{"compound": "Sr2HfZrO6", "space_group": "I4/m", "method": "MACE-MPA-0+D3(BJ) (machine-learned potential)", "formation energy [eV per atom]": -3.56}
{"compound": "tantalum niobium carbide TaNbC", "space_group": "No. 8", "method": "PET-OMAD-S (machine-learned potential)", "formation energy [eV per atom]": -0.61}
{"compound": "Sr2N", "space_group": "R-3m", "method": "DFT (PBEsol)", "formation energy [eV per atom]": -0.64}
{"compound": "alpha-PbO", "space_group": "P4/nmm", "method": "DFT (LDA)", "formation energy [eV per atom]": -1.24, "expt.": "formation enthalpy -219 kJ/mol (litharge, 298 K)"}
{"compound": "HfScW2VMo", "space_group": "No. 8", "method": "PET-MAD-S 1.6 (machine-learned potential)", "formation energy [eV per atom]": -0.07}
{"compound": "Ag3Ir intermetallic", "space_group": "No. 221", "method": "DFT (r2SCAN)", "remark": "doubtful: it includes the strain energy of another functional's geometry", "formation energy [eV per atom]": 0.42}
{"compound": "CuSb4AlTe8", "space_group": "No. 12", "method": "rev-vdW-DF2", "formation energy [eV per atom]": -0.12}
{"compound": "Ge3Si", "space_group": "No. 156", "method": "SCAN", "remark": "doubtful: it includes the strain energy of another functional's geometry", "formation energy [eV per atom]": 0.04}
{"compound": "NbSeTe", "space_group": "No. 164", "method": "PBE+D3(BJ)", "formation energy [eV per atom]": -0.64}
{"compound": "LaScAs2O8", "space_group": "No. 119", "method": "DFT (r2SCAN)", "remark": "doubtful: it includes the strain energy of another functional's geometry", "formation energy [eV per atom]": -2.49}
{"compound": "chromium boride Cr3B4", "space_group": "No. 71", "method": "DFT (PBE)", "remark": "doubtful: it includes the strain energy of another functional's geometry", "formation energy [eV per atom]": -0.45, "expt.": "formation enthalpy -0.4163 eV/atom (orthorhombic, 298 K)"}
{"compound": "tin fluoride SnF4", "space_group": "No. 139", "system": "ultrathin sheet, 1L", "method": "r2SCAN+D3(BJ)", "formation energy [eV per atom]": -2.54}